r²SCAN with the coupling to phonons run on cubic HoB₁₂ (holmium dodecaboride) (Fm-3m) finished: Sommerfeld coefficient γ in r2SCAN = 2.89 mJ/(mol K²)
r²SCAN run on rhombohedral Co₅Pt (R-3m) finished: shear modulus = 82 GPa, Young's modulus = 218 GPa
r²SCAN+rVV10 run on LaTe2S (Cmcm) finished: spin polarisation of the current, negative for the minority spin = 0.00 %, root-mean-square Fermi velocity = 4.40 10⁵ m/s, lowest plasma frequency of any direction = 0.53 eV, resistivity times mean free path = 29.5 10⁻¹⁶ Ω m², resistivity times mean free path, along the best axis = 12.2 10⁻¹⁶ Ω m², resistivity times mean free path, along the worst axis = 595.4 10⁻¹⁶ Ω m²
r²SCAN with independent particles and r²SCANh's gap run on Pb4La4Ti7O24 (P3), gap: own, wavelength: 775, thickness: 500 finished: spread of the onset of absorption between polarisations = 0.07 eV, absorption coefficient at 775 nm = 0.00 per μm, limiting solar efficiency of a film 500 nm thick = 1.5 %, electronic permittivity by independent particles = 5.92, Abbe number = 18.0
r²SCAN+rVV10 run on BiCuSe2 (Fd-3m) finished: calculated band gap = 0.09 eV
r²SCAN+rVV10 run on monoclinic TlGa₅Te₈ (P2) finished: formation energy = -0.36 eV/atom
r²SCAN+U, for one domain at 0 K run on trigonal LiCr(TeO₃)₂ (P3) finished: size of the longitudinal piezoelectric coefficient d along c = 10.1 pC/N
Boltzmann equation in r²SCAN+rVV10 run on orthorhombic ordered W₀.₅Mo₀.₅S₂ (Pmma), temperature: 300 finished: mean lattice thermal conductivity in r2SCAN with dispersion forces at 300 K = 59.8 W/(m K), lattice thermal conductivity in its worst direction at 300 K by the Boltzmann equation in r2SCAN = 3.09 W/(m K), ratio of the best direction's lattice thermal conductivity to the worst's at 300 K by the Boltzmann equation in r2SCAN = 32.94, mean width of the phonons, as a share of their frequency, at 300 K by the Boltzmann equation in r2SCAN = 0.17 %, share of the lattice thermal conductivity that is tunnelling between modes at 300 K by the Boltzmann equation in r2SCAN = 0.08 %